crystal & symmetry & system & functional & remark & result \\
\hline
ordered Sn0.5Ge0.5Te0.5S1.5 & P1 & - & HSE & - & enthalpy of formation -0.29 eV per atom \\
IrCo14Pt & P4/mmm & neutral antisite Ir on the Co sublattice (site 3 of 5), 32-atom cell, from the pure elements & r²SCAN & doubtful: it includes the strain energy of another functional's geometry & formation energy E_f 0.81 eV \\
Sr3ScTi2O9 & P-3m1 & neutral Sr monovacancy (site 1 of 2), 30-atom cell & HSE & - & D(E) averaged from about 0.4 eV below to about 0.4 eV above EF 0.427 states/eV per atom \\
CaZrV2O8 & I-4m2 & (100) surface, 10.5 Å film & GGA-PBEsol & - & surface energy per unit area 0.48 J m-2 \\
Zn6S4SeTe & Cm & neutral S monovacancy (site 2 of 4), 36-atom cell & DD-RSH-CAM & - & calculated largest spacing between adjacent energy levels near the Fermi level 2.700 eV; calculated occupied-unoccupied gap 2.700 eV \\
CoPdO3 & R-3 & - & r2SCAN+rVV10 & doubtful: a missing or small moment may come from starting with too little spin, or none & D(E) averaged from about 0.4 eV below to about 0.4 eV above EF 0.662 states/eV per atom \\
Y5ScSiSe3S2 & Cm & - & PET-MAD-S 1.6 (machine-learned potential) & - & G_VRH 44.25 GPa; Hill-averaged Young's modulus 111.1 GPa; ω_max(Γ) of the simulation cell 352.1 cm-1; Poisson's ratio (Hill) 0.256; longitudinal acoustic velocity (polycrystalline average) 5.196 km/s; isotropic aggregate VS 2.977 km/s \\
HfZrTiS3Se3 & Cm & - & HSE06+D3 & - & enthalpy of mixing ΔH_mix from the Cm end members HfZr2S3Se3 and HfTi2S3Se3 8.108 meV atom⁻¹ \\
ordered Sr0.5Ca0.5AuZn (11-20) surface & P-3m1 & 4.5 Å film & GGA-PBEsol & - & surface energy per unit area 0.85 J m-2 \\
Y6Rh5Pd & Cmmm & - & PET-OMat-S (machine-learned potential) & without LO-TO splitting & highest phonon wavenumber at q = 0 (without LO–TO splitting) 212 cm-1 \\
ordered WVS2.5Se1.5 & P3m1 & neutral interstitial F atom, 36-atom cell & optB88-vdW & - & D(E) averaged from about 0.4 eV below to about 0.4 eV above EF 0.302 states/eV per atom; DOS spin polarization near EF -16.00 %; total magnetic moment per cell 3.075 μ_B; maximum spin magnetic moment on a single atom 0.887 μ_B \\
In2VO5 (010) surface & Cmcm & 10.7 Å film & GGA-PBEsol & - & D(E) averaged from about 0.2 eV below to about 0.2 eV above EF 0.314 states/eV per atom; DOS spin polarization near EF 29.72 %; maximum spin magnetic moment on a single atom 0.786 μ_B \\
Nb2S (100) surface & P4/nmm & 8.3 Å film & GGA-PBEsol & - & work function Φ 4.17 eV \\
V4AlB5 & Amm2 & - & GGA-PBEsol & - & D(E) averaged from about 0.4 eV below to about 0.4 eV above EF 0.452 states/eV per atom \\
ordered V3Sn0.25Ge0.75 & Pmmm & substitutional As on the Ge site (site 2 of 2), 1 in 6 & PET-OMat-S (machine-learned potential) & - & energy of substitution -0.42 eV \\
ordered In0.8Al0.2P0.2Sb0.8 & Imm2 & - & HSE & - & a 4.456 Å; lattice parameter b 22.53 Å; lattice parameter c 6.303 Å; crystallographic density Dx 5.270 g/cm^3; average nearest-neighbour interatomic distance 2.675 Å; separation of the closest pair of atoms 2.534 Å \\
Ni2PtAuBi6 & Pm & - & MACE-MPA-0 (machine-learned potential) & - & incompressibility 53 GPa \\
ScRuIn & - & film, in (10-10) orientation,, about 11 Å thick (on the ordered crystal's own axes), with Ge for the outermost In & HSE & - & work function Φ 4.20 eV \\
ordered In0.2Ga0.8As0.2Sb0.8 & Cm & neutral antisite As on the Ga sublattice (site 4 of 4), 30-atom cell & HISS & doubtful: the k-points may have missed a band edge, or a crossing of bands & calculated largest spacing between adjacent energy levels near the Fermi level 1.202 eV; calculated occupied-unoccupied gap 1.202 eV \\
YbNiAl (10-10) surface & P-62m & 11.4 Å film & BEEF-vdW & doubtful & D(E) averaged from about 0.2 eV below to about 0.2 eV above EF 0.604 states/eV per atom \\
Ba2TeS4 & P21/m & Se substituting for S (site 1 of 3), 1 in 16 & r²SCAN & - & a 7.247 Å; lattice parameter b 6.695 Å; lattice parameter c 9.040 Å; mean shortest interatomic distance from the doping site 2.884 Å; lattice volume change on a per-atom basis 0.510 % \\
VNbO4 (010) surface & Pbcn & 11.5 Å film & r²SCAN & - & electron affinity (EA) 4.72 eV \\
ordered Sn0.3125Si0.1875Ge0.5 & Pm & - & PET-OMat-S (machine-learned potential) & - & enthalpy of formation 0.10 eV per atom \\
CdAg5Al10 & Cm & close pair & DFT-LDA & doubtful: it includes the strain energy of another functional's geometry & pair interaction energy (negative = attractive) -0.184 eV \\